First-principles data

r²SCAN shifted to the HSE06 gap run on Li10N3I (P-6m2) finished: no(589 nm) = 2.31, refractive index n in the crystallographic c direction at λ = 589 nm = 2.28
r²SCAN shifted to the HSE06 gap run on monoclinic CaBi₂Ta₂O₉ (No. 12) finished: n (λ = 589 nm, E at 46° to c) = 2.20, nb(589 nm) = 2.25, principal refractive index at 589 nm (37° from a) = 2.32